Calculated properties

an unsupported (001) thin film of β-phase (C2/m) Ga2O3 with a thickness of 6 cation layers (2×1 slab with H2O adsorbed on both sides, 1 per 37 Å² on each, indexed to a 12.2 × 3.0 × 5.8 Å cell) was studied in r²SCAN+rVV10 (remark: not checked against measurements), where its surface stress component parallel to the 6.08 Å lattice vector (positive = tensile) equals 3.45 N/m, its transverse surface stress (90° to the 6.08 Å cell axis, tensile > 0) equals -0.98 N/m and its shear surface stress along the 6.08 Å cell edge (absolute value) equals 0.07 N/m.